Computed values

- Ru2Al3 [I4/mmm], free-standing 0.44 nm diameter [110] nanowire, 5 atoms per repeat, as Al3Ru2: RPBE on rescaled r2SCAN geometries (remark: functionals differ widely on its moments; its moments gain little, and may vanish with more k-points) largest atomic moment, m_max 0.26 μB, minimum atomic magnetic moment m_min (negative when opposite to the largest moment) -0.01 μB, net magnetic moment per 5-atom cell (sum of atomic moments) 0.44 μB